DFT results

[r2SCAN with HSE06 band edges] cubic Y2O3 (Ia-3, cubic), potassium-on-yttrium substitution (KY), site 8a at 0 0 0, in the growth that favours it most (remark: further charges may be stable): formation energy at the VBM for charge state -1 = 5.08 eV, formation energy at the VBM for charge state -2 = 6.58 eV